First-principles data

According to HSE06 ΔSCF on r²SCAN geometries, a chlorine-for-oxygen substitution in α-alumina [R-3c] (charge +1, atom: Al with 5 O at 1.77 to 2.05 Å and 1 Cl at 2.26 Å, 2.3 Å from the defect) (remark: such values missed their lab check, which had only other elements) has a core-level Al 2p binding-energy shift (relative to the perfect crystal) of 0.67 eV.
According to HSE06 ΔSCF on r²SCAN geometries, a mercury-for-aluminum substitution in 2H-aluminum nitride (charge -1, atom: Al with 4 N at 1.83 to 1.91 Å, 3.1 Å from the defect) (remark: such values missed their lab check, which had only other elements) has a core-level Al 2p binding-energy shift (relative to the perfect crystal) of -0.66 eV.